DFT results

Crystal, Space group, Theory, Remark, Formation energy referenced to the R3 phases of Ru4GeSn3 and Os4GeSn3 [meV per atom]
GeOs3RuSn3, P1, HSE, doubtful: it includes the strain energy of another functional's geometry, -6.496
GeOs2Ru2Sn3, P1, AM05, -, -7.495